Simulation summary

L12 Al3Ti by WC => R at 589 nm 52.20 %, index of refraction n for 589 nm light 3.297, absorption index k at 589 nm 3.021, index of refraction n for 193 nm light 0.701, absorption index k at 193 nm 3.100
As2Ga2NbTi in P4mm by PET-OMAD-S (machine-learned potential) => lowest zone-centre optic mode frequency (negative when imaginary) 83.65 cm⁻¹
As2N2NiSnTh2 in P-4m2 by PBEsol => electronic DOS in a window of about ±0.2 eV centered on the Fermi energy 0.180 states/eV per atom
Al2CoCu3Hf2 in P3m1 by GAM => electronic DOS in a window of about ±0.2 eV centered on the Fermi energy 0.579 states/eV per atom
ZrS3 in Cmcm, at 3 GPa by HSE06+D3 => distance from Zr to its farthest first-shell neighbor 2.666 Å, relative change in volume ΔV/V0 -7.300 %
KRhSe2 in R-3m by HSE06 (remark: doubtful) => reciprocal of the direction-averaged inverse hole effective mass 1.440 m_0
CCoMgRh2 in P4/mmm by MS2 => electronic DOS in a window of about ±0.2 eV centered on the Fermi energy 0.358 states/eV per atom, spin polarization near the Fermi level -51.31 %, largest atomic spin magnetic moment 1.175 Bohr magnetons
RuBi2AlO6 in R-3 by PBEsol (remark: without LO-TO splitting) => ω_max(Γ) 676 cm⁻¹
cubic perovskite NbO3Sr in Pm-3m, pressure: 5 GPa by optB86b-vdW => calculated band-gap energy 0.00 eV
Nb4CdC2As in P-6m2 by r2SCAN => mass density 7.984 g/cm^3, avg. NN distance rNN 2.361 Å, a 3.265 Å, cell length c 13.13 Å, mean distance d_avg of the 6 nearest atoms from the Cd site 3.075 Å
C3NbTa2 in Cmmm by r2SCAN => mass density 12.15 g/cm^3, avg. NN distance rNN 2.227 Å, a 4.466 Å, cell length b 13.45 Å, cell length c 4.466 Å
N2STe2Y4 in C2/m by PBEsol => reciprocal of the direction-averaged inverse hole effective mass 0.318 m_0